Computed values

ωB97M-V//ωB97X-D3(BJ) gives gaseous W(CO)(NO) (name: carbonyl(nitrosyl)tungsten) a W 5d character of the orbital vacated on vertical ionization of 71 %, an O 2p character of the orbital vacated on vertical ionization of 15 %, a C 2p character of the orbital vacated on vertical ionization of 12 % and an rms radius of the hole orbital for vertical ionization of 1.6 angstrom. ωB97M-V//ωB97X-D3(BJ) predicts that gaseous W(CO)5(N2) (name: pentacarbonyl(dinitrogen)tungsten) has a W 5d character of the orbital vacated on vertical ionization of 63 %, an O 2p character of the orbital vacated on vertical ionization of 18 %, a C 2p character of the orbital vacated on vertical ionization of 12 %, a N 2p character of the orbital vacated on vertical ionization of 5 % and an rms radius of the hole orbital for vertical ionization of 2.0 angstrom. ωB97M-V//ωB97X-D3(BJ) predicts that gaseous WH2Cl (name: chlorodihydridotungsten) has a W 5d character of the orbital vacated on vertical ionization of 80 %, a Cl 3p character of the orbital vacated on vertical ionization of 15 % and an rms radius of the hole orbital for vertical ionization of 1.5 angstrom. ωB97M-V//ωB97X-D3(BJ) predicts that gaseous WCl5(PMe3) (name: pentachloro(trimethylphosphine)tungsten) has a W 5d character of the orbital vacated on vertical ionization of 63 %, a Cl 3p character of the orbital vacated on vertical ionization of 33 % and an rms radius of the hole orbital for vertical ionization of 1.8 angstrom. ωB97M-V//ωB97X-D3(BJ) predicts that gaseous WCl5(SMe2) (name: pentachloro(dimethyl sulfide)tungsten) has a W 5d character of the orbital vacated on vertical ionization of 63 %, a Cl 3p character of the orbital vacated on vertical ionization of 34 % and an rms radius of the hole orbital for vertical ionization of 1.8 angstrom. ωB97M-V//ωB97X-D3(BJ) predicts that gaseous W(CO)2(PH3) (name: dicarbonyl(phosphine)tungsten) has a W 5d character of the orbital vacated on vertical ionization of 72 %, an O 2p character of the orbital vacated on vertical ionization of 12 %, a C 2p character of the orbital vacated on vertical ionization of 7 %, a H 1s character of the orbital vacated on vertical ionization of 6 % and an rms radius of the hole orbital for vertical ionization of 1.8 angstrom. ωB97M-V//ωB97X-D3(BJ) predicts that gaseous W(CO)5 (name: pentacarbonyltungsten) has a W 5d character of the orbital vacated on vertical ionization of 65 %, an O 2p character of the orbital vacated on vertical ionization of 21 %, a C 2p character of the orbital vacated on vertical ionization of 12 % and an rms radius of the hole orbital for vertical ionization of 1.9 angstrom. ωB97M-V//ωB97X-D3(BJ) predicts that gaseous WS2 (name: tungsten disulfide) (remark: a ground state's spin is unsure) has a W 5d character of the orbital vacated on vertical ionization of 59 %, a S 3p character of the orbital vacated on vertical ionization of 35 %, a fraction of the orbital vacated by vertical ionization not spanned by the occupied free-atom shells of 6 % and an rms radius of the hole orbital for vertical ionization of 1.7 angstrom.